Relaxed structures from a DFT study of Na on Ga's site at the threading edge (a-type) dislocation in GaN (P63mc)

They can include metastable forms and reference structures, such as a clean host or a free molecule. Learned potentials proposed many of the starting structures, and made any amorphous part.

The defect in the dipole's cell (Ga339N340Na, net moment 2 μB), relaxed in r2SCAN:
680
Lattice="27.1075 0 -0.0001 1.6682 27.6389 -0.0003 0 0 10.3674" pbc="T T T"
Ga 19.62 11.152 0.001
Ga 22.697 11.152 0
Ga 16.579 11.291 -0.001
Ga 21.157 13.883 0.006
Ga 18.145 14.017 -0.001
Ga 16.773 17.011 0.001
Ga 24.698 22.525 0.001
Ga 17.587 22.558 0.002
Ga 22.859 25.132 0
Ga 19.425 25.156 0
Ga 16.012 25.343 -0.001
Ga 26.278 25.282 0
Na 21.16 19.862 0.564
N 18.024 8.421 1.947
N 21.158 8.373 1.947
N 24.297 8.427 1.946
N 14.93 8.564 1.946
N 27.402 8.576 1.944
N 3.316 8.803 1.935
N 11.912 8.781 1.938
N 6.133 9.201 1.886
N 9.095 9.179 1.889
N 19.625 11.166 1.94
N 22.692 11.166 1.94
N 16.589 11.309 1.94
N 25.734 11.309 1.939
N 1.621 11.543 1.937
N 13.599 11.534 1.939
N 4.558 11.836 1.921
N 10.667 11.822 1.923
N 7.617 11.947 1.917
N 21.158 13.908 1.935
N 18.155 14.037 1.933
N 24.164 14.028 1.931
N 15.184 14.294 1.939
N 27.138 14.29 1.937
N 3.013 14.53 1.933
N 12.206 14.527 1.935
N 6.069 14.664 1.931
N 9.159 14.663 1.932
N 19.705 16.743 1.904
N 22.612 16.726 1.9
N 16.775 17.045 1.942
N 25.542 17.029 1.938
N 1.439 17.248 1.937
N 13.775 17.257 1.939
N 4.505 17.387 1.939
N 7.613 17.435 1.939
N 10.717 17.391 1.94
N 23.796 19.741 1.868
N 18.525 19.761 1.876
N 15.463 19.975 1.936
N 26.851 19.951 1.933
N 2.861 20.084 1.942
N 12.354 20.104 1.944
N 6.025 20.163 1.945
N 9.199 20.171 1.946
N 21.132 22.254 1.934
N 19.482 0.166 1.962
N 22.835 0.198 1.963
N 16.126 0.252 1.965
N 26.235 0.342 1.962
N 12.723 0.447 1.966
N 2.538 0.517 1.963
N 9.316 0.643 1.97
N 5.942 0.669 1.969
N 17.839 2.914 1.96
N 21.154 2.885 1.959
N 24.485 2.944 1.959
N 14.498 3.031 1.962
N 0.752 3.083 1.961
N 11.096 3.234 1.968
N 4.17 3.273 1.966
N 7.635 3.446 1.981
N 19.527 5.62 1.955
N 22.788 5.627 1.955
N 16.263 5.694 1.957
N 26.07 5.714 1.956
N 12.962 5.849 1.962
N 2.288 5.879 1.96
N 9.559 6.123 1.973
N 5.703 6.154 1.972
N 17.571 22.527 1.971
N 24.717 22.491 1.97
N 14.193 22.743 1.957
N 28.113 22.695 1.955
N 4.325 22.829 1.954
N 7.614 22.888 1.955
N 10.894 22.86 1.956
N 19.447 25.095 1.97
N 22.838 25.07 1.97
N 26.275 25.244 1.963
N 16.017 25.309 1.965
N 2.573 25.423 1.96
N 12.627 25.505 1.963
N 5.943 25.56 1.961
N 9.282 25.593 1.963
Ga 19.49 2.019 2.589
Ga 22.828 2.048 2.589
Ga 16.148 2.105 2.59
Ga 26.2 2.181 2.59
Ga 12.76 2.295 2.593
Ga 2.497 2.358 2.593
Ga 5.927 2.53 2.596
Ga 9.335 2.505 2.596
Ga 21.158 4.729 2.589
Ga 17.878 4.758 2.589
Ga 24.447 4.785 2.589
Ga 0.664 4.919 2.59
Ga 14.577 4.874 2.59
Ga 4.057 5.112 2.594
Ga 11.203 5.077 2.595
Ga 7.644 5.314 2.633
Ga 16.428 7.534 2.592
Ga 19.576 7.46 2.592
Ga 22.743 7.466 2.591
Ga 25.9 7.552 2.591
Ga 1.9 7.703 2.591
Ga 13.331 7.678 2.592
Ga 4.91 7.916 2.591
Ga 10.318 7.892 2.593
Ga 21.159 10.205 2.593
Ga 18.067 10.256 2.593
Ga 24.254 10.261 2.592
Ga 15.022 10.407 2.591
Ga 27.306 10.417 2.59
Ga 3.193 10.644 2.586
Ga 12.032 10.627 2.587
Ga 6.111 10.99 2.585
Ga 9.114 10.975 2.586
Ga 19.622 12.986 2.594
Ga 22.693 12.985 2.593
Ga 16.597 13.144 2.589
Ga 25.725 13.142 2.588
Ga 1.598 13.387 2.585
Ga 13.62 13.382 2.587
Ga 4.574 13.648 2.587
Ga 10.648 13.637 2.588
Ga 7.614 13.748 2.587
Ga 21.154 15.709 2.584
Ga 24.164 15.843 2.581
Ga 18.153 15.855 2.583
Ga 15.205 16.14 2.59
Ga 27.116 16.133 2.587
Ga 3.009 16.358 2.587
Ga 12.209 16.357 2.589
Ga 6.07 16.484 2.588
Ga 9.154 16.483 2.589
Ga 16.902 18.895 2.569
Ga 25.412 18.875 2.566
Ga 1.344 19.081 2.585
Ga 13.867 19.093 2.586
Ga 4.463 19.216 2.586
Ga 10.758 19.221 2.587
Ga 7.613 19.263 2.587
Ga 23.082 21.447 2.62
Ga 19.205 21.482 2.613
Ga 15.806 21.785 2.583
Ga 26.491 21.755 2.582
Ga 2.704 21.909 2.584
Ga 12.508 21.932 2.585
Ga 5.984 21.994 2.586
Ga 9.244 22.002 2.586
Ga 21.139 24.153 2.58
Ga 24.606 24.325 2.586
Ga 17.676 24.365 2.586
Ga 28.023 24.523 2.587
Ga 14.275 24.578 2.587
Ga 4.287 24.663 2.587
Ga 7.618 24.726 2.588
Ga 10.933 24.698 2.588
Ga 22.828 26.94 2.587
Ga 19.46 26.966 2.588
Ga 26.234 27.084 2.589
Ga 16.054 27.155 2.589
Ga 2.537 27.258 2.59
Ga 5.934 27.405 2.59
Ga 9.291 27.443 2.591
Ga 12.652 27.352 2.59
Ga 7.607 8.463 2.717
Ga 19.69 18.481 2.667
Ga 22.629 18.463 2.651
N 21.169 19.666 2.954
N 21.159 4.743 4.547
N 17.88 4.772 4.548
N 24.446 4.804 4.547
N 0.658 4.941 4.548
N 16.435 7.528 4.537
N 19.578 7.459 4.539
N 22.742 7.467 4.538
N 25.893 7.548 4.536
N 1.882 7.69 4.53
N 13.347 7.663 4.533
N 4.873 7.889 4.52
N 10.352 7.864 4.523
N 7.605 8.164 4.509
N 18.059 10.239 4.534
N 21.159 10.194 4.534
N 24.261 10.246 4.533
N 15.01 10.381 4.532
N 27.317 10.393 4.53
N 3.203 10.623 4.526
N 12.02 10.604 4.528
N 6.126 10.947 4.503
N 9.098 10.929 4.505
N 19.61 12.961 4.529
N 22.704 12.961 4.528
N 16.566 13.105 4.527
N 25.754 13.107 4.525
N 1.618 13.363 4.528
N 13.6 13.355 4.53
N 4.591 13.624 4.52
N 10.63 13.612 4.522
N 7.613 13.726 4.517
N 21.152 15.665 4.511
N 18.102 15.79 4.513
N 24.21 15.784 4.51
N 15.185 16.114 4.531
N 27.134 16.109 4.529
N 3.024 16.34 4.529
N 12.193 16.337 4.53
N 6.075 16.47 4.528
N 9.148 16.469 4.529
N 22.735 18.346 4.546
N 16.861 18.876 4.516
N 25.446 18.857 4.512
N 1.36 19.07 4.533
N 13.849 19.079 4.534
N 4.469 19.211 4.536
N 10.751 19.215 4.537
N 7.613 19.26 4.537
N 2.704 21.923 4.547
N 12.509 21.942 4.549
N 5.984 22.007 4.546
N 9.245 22.013 4.546
N 19.49 2.04 4.553
N 16.146 2.13 4.554
N 22.83 2.074 4.552
N 26.202 2.214 4.551
N 12.756 2.325 4.558
N 2.498 2.391 4.556
N 9.331 2.529 4.567
N 5.929 2.554 4.567
N 14.581 4.891 4.55
N 4.052 5.138 4.558
N 11.206 5.1 4.559
N 7.64 5.325 4.592
N 19.568 18.355 4.56
N 19.189 21.52 4.586
N 23.101 21.498 4.589
N 15.805 21.795 4.555
N 26.492 21.768 4.553
N 21.138 24.173 4.559
N 17.673 24.405 4.555
N 24.608 24.37 4.554
N 14.273 24.606 4.554
N 28.024 24.556 4.552
N 4.289 24.69 4.551
N 7.619 24.748 4.551
N 10.932 24.72 4.552
N 19.457 26.991 4.556
N 22.83 26.966 4.556
N 26.238 27.122 4.553
N 16.048 27.19 4.556
N 2.54 27.294 4.554
N 5.937 27.434 4.557
N 12.647 27.381 4.558
N 9.291 27.467 4.558
Ga 21.155 19.247 5.041
Ga 19.481 0.193 5.18
Ga 22.841 0.231 5.18
Ga 16.118 0.284 5.18
Ga 26.24 0.38 5.182
Ga 12.717 0.481 5.182
Ga 2.541 0.553 5.182
Ga 5.942 0.693 5.182
Ga 9.314 0.666 5.182
Ga 17.839 2.936 5.179
Ga 21.155 2.907 5.179
Ga 24.487 2.971 5.179
Ga 0.753 3.115 5.179
Ga 14.496 3.058 5.179
Ga 4.171 3.308 5.179
Ga 11.093 3.266 5.18
Ga 7.634 3.458 5.182
Ga 19.529 5.629 5.179
Ga 22.788 5.638 5.178
Ga 16.267 5.702 5.177
Ga 26.066 5.726 5.176
Ga 2.282 5.891 5.171
Ga 12.967 5.858 5.173
Ga 9.556 6.147 5.169
Ga 5.705 6.183 5.168
Ga 18.024 8.412 5.182
Ga 21.159 8.368 5.182
Ga 24.298 8.419 5.181
Ga 14.931 8.546 5.182
Ga 27.4 8.56 5.18
Ga 3.308 8.781 5.178
Ga 11.92 8.757 5.18
Ga 6.162 9.144 5.157
Ga 9.061 9.121 5.159
Ga 19.619 11.146 5.186
Ga 22.698 11.146 5.185
Ga 16.573 11.28 5.183
Ga 25.75 11.283 5.182
Ga 1.633 11.519 5.177
Ga 13.587 11.509 5.178
Ga 4.578 11.807 5.173
Ga 10.646 11.792 5.174
Ga 7.616 11.922 5.172
Ga 21.157 13.87 5.185
Ga 18.123 13.989 5.187
Ga 24.194 13.983 5.185
Ga 15.164 14.266 5.178
Ga 27.157 14.264 5.177
Ga 3.032 14.508 5.178
Ga 12.187 14.503 5.179
Ga 6.075 14.649 5.178
Ga 9.151 14.647 5.179
Ga 19.658 16.603 5.23
Ga 22.652 16.594 5.224
Ga 16.763 17.02 5.169
Ga 25.553 17.006 5.167
Ga 1.451 17.23 5.18
Ga 13.761 17.238 5.182
Ga 4.512 17.377 5.181
Ga 7.612 17.428 5.181
Ga 10.709 17.38 5.182
Ga 18.452 19.739 5.227
Ga 23.855 19.724 5.224
Ga 26.863 19.943 5.18
Ga 15.446 19.965 5.182
Ga 2.866 20.086 5.181
Ga 12.347 20.102 5.183
Ga 6.026 20.167 5.181
Ga 9.197 20.173 5.182
Ga 21.13 22.311 5.241
Ga 24.728 22.533 5.192
Ga 17.561 22.564 5.191
Ga 28.113 22.722 5.182
Ga 4.326 22.85 5.181
Ga 14.193 22.765 5.183
Ga 7.615 22.905 5.181
Ga 10.894 22.877 5.181
Ga 19.433 25.129 5.178
Ga 22.851 25.105 5.178
Ga 16.01 25.344 5.183
Ga 26.28 25.283 5.183
Ga 2.576 25.457 5.182
Ga 12.623 25.531 5.182
Ga 5.945 25.586 5.182
Ga 9.282 25.616 5.182
N 21.162 19.492 6.884
N 19.482 0.173 7.147
N 22.839 0.206 7.146
N 16.121 0.26 7.147
N 26.237 0.345 7.145
N 12.721 0.45 7.149
N 2.538 0.518 7.147
N 17.839 2.917 7.143
N 21.154 2.888 7.142
N 24.486 2.947 7.142
N 14.496 3.034 7.146
N 0.753 3.084 7.144
N 19.527 5.621 7.139
N 22.789 5.628 7.138
N 16.262 5.695 7.141
N 26.071 5.715 7.14
N 12.96 5.85 7.146
N 2.288 5.879 7.144
N 18.023 8.421 7.131
N 21.158 8.373 7.131
N 24.298 8.426 7.13
N 14.928 8.563 7.13
N 27.403 8.575 7.128
N 3.317 8.803 7.118
N 11.912 8.78 7.121
N 6.133 9.2 7.07
N 9.094 9.179 7.073
N 19.624 11.164 7.124
N 22.693 11.163 7.124
N 16.586 11.305 7.125
N 25.737 11.306 7.124
N 1.623 11.541 7.12
N 13.598 11.533 7.122
N 4.558 11.835 7.105
N 10.667 11.822 7.107
N 7.617 11.947 7.101
N 21.158 13.901 7.112
N 18.146 14.031 7.122
N 24.172 14.022 7.119
N 15.18 14.289 7.122
N 27.142 14.285 7.12
N 3.016 14.529 7.117
N 12.204 14.526 7.119
N 6.069 14.664 7.115
N 9.158 14.663 7.116
N 19.687 16.699 7.126
N 22.629 16.686 7.12
N 16.766 17.039 7.114
N 25.552 17.023 7.11
N 1.445 17.247 7.122
N 13.769 17.257 7.124
N 4.507 17.387 7.123
N 7.612 17.435 7.123
N 10.714 17.391 7.124
N 18.432 19.789 7.146
N 23.881 19.767 7.143
N 26.869 19.947 7.123
N 15.442 19.972 7.126
N 2.869 20.085 7.128
N 12.345 20.105 7.13
N 6.027 20.164 7.13
N 9.196 20.172 7.13
N 14.193 22.744 7.143
N 28.112 22.696 7.141
N 4.326 22.83 7.139
N 7.614 22.889 7.139
N 10.893 22.861 7.14
N 19.437 25.119 7.148
N 22.848 25.094 7.148
N 16.014 25.316 7.149
N 26.278 25.251 7.147
N 2.573 25.424 7.144
N 12.626 25.506 7.147
N 5.943 25.561 7.145
N 9.282 25.594 7.146
N 9.316 0.643 7.153
N 5.942 0.669 7.153
N 11.095 3.235 7.151
N 4.17 3.273 7.15
N 7.635 3.446 7.164
N 9.559 6.123 7.157
N 5.703 6.153 7.155
N 21.134 22.334 7.194
N 17.565 22.547 7.152
N 24.723 22.512 7.152
Ga 19.781 18.544 7.713
Ga 22.532 18.525 7.711
Ga 19.49 2.024 7.772
Ga 16.145 2.11 7.773
Ga 22.83 2.053 7.772
Ga 26.201 2.183 7.774
Ga 12.758 2.297 7.776
Ga 2.497 2.358 7.777
Ga 5.927 2.53 7.78
Ga 9.334 2.505 7.78
Ga 21.158 4.73 7.773
Ga 17.877 4.76 7.773
Ga 24.448 4.787 7.773
Ga 0.664 4.919 7.773
Ga 14.576 4.876 7.773
Ga 4.057 5.112 7.778
Ga 11.202 5.077 7.778
Ga 7.644 5.314 7.817
Ga 16.428 7.534 7.776
Ga 19.576 7.46 7.776
Ga 22.744 7.467 7.775
Ga 25.901 7.552 7.775
Ga 1.901 7.702 7.775
Ga 13.33 7.678 7.777
Ga 4.91 7.915 7.774
Ga 10.318 7.892 7.777
Ga 21.159 10.206 7.777
Ga 18.066 10.255 7.778
Ga 24.255 10.26 7.777
Ga 15.02 10.405 7.776
Ga 27.308 10.415 7.774
Ga 3.194 10.643 7.769
Ga 12.03 10.626 7.771
Ga 6.112 10.989 7.768
Ga 9.113 10.974 7.77
Ga 19.621 12.986 7.777
Ga 22.694 12.985 7.776
Ga 16.592 13.14 7.776
Ga 25.729 13.138 7.774
Ga 1.601 13.385 7.769
Ga 13.618 13.38 7.77
Ga 4.575 13.647 7.771
Ga 10.647 13.636 7.772
Ga 7.614 13.747 7.771
Ga 21.155 15.699 7.791
Ga 24.178 15.843 7.782
Ga 18.137 15.854 7.786
Ga 15.2 16.136 7.766
Ga 27.121 16.129 7.765
Ga 3.013 16.356 7.771
Ga 12.205 16.355 7.772
Ga 6.071 16.483 7.772
Ga 9.153 16.482 7.772
Ga 16.876 18.876 7.776
Ga 25.437 18.855 7.772
Ga 1.354 19.081 7.771
Ga 13.855 19.092 7.772
Ga 4.467 19.215 7.771
Ga 10.754 19.221 7.772
Ga 7.613 19.263 7.772
Ga 19.222 21.51 7.756
Ga 23.059 21.479 7.753
Ga 26.484 21.75 7.763
Ga 15.812 21.78 7.764
Ga 2.703 21.91 7.768
Ga 12.508 21.932 7.769
Ga 5.984 21.995 7.77
Ga 9.244 22.003 7.77
Ga 21.138 24.213 7.75
Ga 24.606 24.339 7.772
Ga 17.676 24.378 7.771
Ga 28.022 24.523 7.771
Ga 14.276 24.579 7.772
Ga 4.287 24.664 7.772
Ga 7.618 24.726 7.772
Ga 10.933 24.699 7.772
Ga 19.454 26.98 7.768
Ga 22.834 26.954 7.768
Ga 26.236 27.089 7.773
Ga 16.051 27.16 7.773
Ga 2.537 27.259 7.774
Ga 5.934 27.405 7.774
Ga 9.291 27.443 7.775
Ga 12.651 27.353 7.774
Ga 7.607 8.462 7.9
N 19.824 18.474 9.619
N 22.484 18.458 9.616
N 19.49 2.046 9.736
N 16.143 2.135 9.738
N 22.832 2.08 9.735
N 26.202 2.214 9.735
N 12.756 2.326 9.742
N 2.498 2.39 9.74
N 21.159 4.746 9.731
N 17.88 4.775 9.732
N 24.447 4.806 9.73
N 0.658 4.942 9.732
N 14.581 4.894 9.734
N 4.051 5.138 9.742
N 11.206 5.101 9.743
N 16.435 7.53 9.721
N 19.578 7.461 9.723
N 22.742 7.469 9.722
N 25.893 7.551 9.719
N 1.881 7.692 9.714
N 13.349 7.666 9.717
N 4.873 7.889 9.704
N 10.352 7.865 9.707
N 7.605 8.165 9.693
N 18.061 10.243 9.718
N 21.159 10.197 9.718
N 24.26 10.249 9.717
N 15.014 10.387 9.717
N 27.313 10.399 9.715
N 3.201 10.625 9.71
N 12.022 10.605 9.712
N 6.126 10.948 9.687
N 9.098 10.93 9.689
N 19.615 12.967 9.712
N 22.699 12.967 9.711
N 16.582 13.123 9.715
N 25.739 13.123 9.713
N 1.614 13.365 9.712
N 13.604 13.357 9.714
N 4.589 13.625 9.704
N 10.633 13.613 9.706
N 7.613 13.727 9.701
N 21.154 15.664 9.708
N 18.14 15.834 9.716
N 24.175 15.824 9.711
N 15.197 16.116 9.713
N 27.122 16.111 9.711
N 3.018 16.341 9.713
N 12.2 16.339 9.715
N 6.073 16.472 9.712
N 9.15 16.47 9.713
N 25.378 18.838 9.712
N 16.933 18.856 9.717
N 1.328 19.07 9.721
N 13.882 19.08 9.723
N 4.459 19.211 9.721
N 10.762 19.215 9.722
N 7.613 19.261 9.722
N 23.04 21.529 9.737
N 19.242 21.552 9.74
N 15.826 21.791 9.736
N 26.469 21.764 9.735
N 2.696 21.921 9.731
N 12.516 21.94 9.732
N 5.982 22.005 9.73
N 9.247 22.012 9.73
N 21.138 24.264 9.733
N 17.678 24.408 9.744
N 24.603 24.372 9.743
N 14.276 24.603 9.738
N 28.02 24.553 9.736
N 4.287 24.688 9.735
N 7.619 24.746 9.735
N 10.934 24.718 9.736
N 19.451 27.009 9.74
N 22.836 26.984 9.74
N 26.238 27.122 9.738
N 16.048 27.19 9.74
N 2.539 27.293 9.738
N 5.937 27.433 9.741
N 12.648 27.379 9.742
N 9.291 27.466 9.742
N 9.331 2.528 9.751
N 5.929 2.554 9.75
N 7.64 5.325 9.776
Ga 6.162 9.144 10.341
Ga 9.061 9.122 10.343
Ga 19.712 16.732 10.337
Ga 22.603 16.719 10.334
Ga 18.571 19.729 10.303
Ga 23.739 19.711 10.297
Ga 21.13 22.431 10.333
Ga 19.481 0.2 10.363
Ga 22.845 0.238 10.365
Ga 16.115 0.291 10.365
Ga 26.24 0.38 10.366
Ga 12.717 0.481 10.366
Ga 2.541 0.551 10.366
Ga 5.942 0.692 10.366
Ga 9.314 0.665 10.366
Ga 17.838 2.939 10.363
Ga 21.156 2.91 10.363
Ga 24.489 2.974 10.363
Ga 0.753 3.115 10.363
Ga 14.494 3.061 10.363
Ga 4.17 3.307 10.363
Ga 11.093 3.266 10.364
Ga 7.634 3.457 10.365
Ga 19.529 5.632 10.363
Ga 22.788 5.64 10.362
Ga 16.267 5.705 10.361
Ga 26.067 5.728 10.36
Ga 2.281 5.892 10.355
Ga 12.967 5.86 10.356
Ga 9.556 6.148 10.353
Ga 5.705 6.183 10.352
Ga 18.024 8.415 10.366
Ga 21.159 8.371 10.366
Ga 24.298 8.422 10.365
Ga 14.933 8.55 10.366
Ga 27.398 8.564 10.364
Ga 3.307 8.782 10.362
Ga 11.92 8.759 10.364
Ga 25.744 11.293 10.365
Ga 1.631 11.521 10.361
Ga 13.588 11.511 10.363
Ga 4.577 11.808 10.357
Ga 10.647 11.793 10.358
Ga 7.616 11.923 10.356
Ga 24.174 14.01 10.365
Ga 15.169 14.268 10.363
Ga 27.153 14.266 10.361
Ga 3.029 14.509 10.362
Ga 12.19 14.504 10.363
Ga 6.075 14.65 10.362
Ga 9.151 14.648 10.363
Ga 25.543 16.997 10.366
Ga 1.442 17.23 10.364
Ga 13.771 17.237 10.365
Ga 4.508 17.376 10.365
Ga 7.612 17.428 10.365
Ga 10.713 17.38 10.366
Ga 26.816 19.939 10.362
Ga 15.493 19.961 10.363
Ga 2.849 20.083 10.365
Ga 12.366 20.1 10.366
Ga 6.022 20.166 10.365
Ga 9.202 20.172 10.365
Ga 28.101 22.716 10.363
Ga 4.322 22.847 10.364
Ga 14.204 22.759 10.363
Ga 7.615 22.903 10.364
Ga 10.898 22.874 10.364
Ga 2.573 25.454 10.366
Ga 12.625 25.528 10.365
Ga 5.945 25.585 10.365
Ga 9.283 25.614 10.366
